Calculated properties

clean GaAs(110), strained by +3.0% in its plane, neutral Zn atom on Ga's site, 1.44 nm² cell by r2SCAN+rVV10 → Bader charge of Zn in the topmost layer 0.54 e, q(Zn) from Bader partitioning, layer 2 0.56 e, q(Zn) from Bader partitioning, layer 3 0.57 e, Zn Bader charge (4th atomic layer) 0.58 e, Bader charge of the Zn atom in the sixth atomic layer 0.58 e
clean (110)-oriented AlAs surface, reaction Zn (adatom) + Al (top layer) → Zn (top layer) + Al (adatom) (incorporation of an adatom), simulation box cross-sectional area: 1.36 nm2 by r2SCAN+rVV10 (remark: charges from the smooth valence density) → Bader charge of the Zn atom (as an adatom) -0.05 e, Bader charge of the Zn atom (in the top layer) 0.56 e